Simulation summary

compound	symmetry	system	functional	remark	magnetization M [μB/atom]
TiCo4Ir	F-43m	-	revTPSS	doubtful	1.04
tetragonal NpMn2Si2	I4/mmm	-	PBEsol	-	1.37
Co3Pd	Imm2	-	PBEsol	-	1.37
tetragonal MnCu3Te4	P-42m	using the MnFe3Te4 cell parameters	HSE06	-	0.34
trigonal BaIrPtO6	P312	-	PBEsol	-	0.16
tetragonal Nb2Co3	I4/mmm	using the Nb2Ru3 cell parameters	r2SCAN	-	1.04
rhombohedral FeCoPt5	R3m	+1% uniaxial deformation along [0001]	PBEsol	-	0.89
MgScTi4Co6	I4/mmm	-	r2SCAN	-	0.26